HfCrAl in Imma
functional: r2SCAN
Fermi-level density of states g(EF) in the presence of SOC: 0.83 per eV per atom
cohesive energy with SOC: 4.64 eV/atom

BaGa2UI8 in P2/m
functional: r2SCAN+U
largest magnetic moment from the spin density integrated over an atomic sphere: 2.12 μ_B